Computed values

| formula | space group | functional | remark | result |
|---|---|---|---|---|
| Pt2Si | No. 139 | r2SCAN | not checked against measurements | bulk ballistic conductance per area at 300 K (along [001]) 0.993 ×10¹⁵ S/m² |
| OsSi | No. 221 | PBEsol + non-self-consistent spin-orbit coupling on rescaled r2SCAN geometries | not checked against measurements | bulk ballistic conductance per area at 300 K (along [1-10]) 0.342 ×10¹⁵ S/m² |
| W2N | No. 141 | PBEsol + non-self-consistent spin-orbit coupling on rescaled r2SCAN geometries | not checked against measurements | bulk ballistic conductance per area at 300 K (along [010]) 0.890 ×10¹⁵ S/m² |
| AlNb3 | No. 223 | PBEsol + non-self-consistent spin-orbit coupling on rescaled r2SCAN geometries | not checked against measurements | bulk ballistic conductance per area at 300 K (along [001]) 0.904 ×10¹⁵ S/m² |